Calculated properties

amorphous InGaZnO4 with a low mass density of 4.75 g cm⁻³, Ga atom (bonded to 4 O; 3.24 Å from the defect) at an O vacancy (charge +2; the missing O was bonded to 1 In and 2 Zn; nearest metals In at 2.3 Å, Zn at 2.5 Å, Zn at 2.8 Å, Ga at 3.2 Å and Ga at 3.4 Å) by r2SCAN (remark: not checked against measurements; a learned potential made the glass; without the cell's charged background, about 0.2 eV higher per unit of positive charge; with the core hole its sign may differ) => initial-state Ga 1s binding-energy shift (relative to its element's mean in the defect-free film) 0.03 eV, initial-state Ga 1s binding-energy shift (relative to the same atom without the defect) 0.29 eV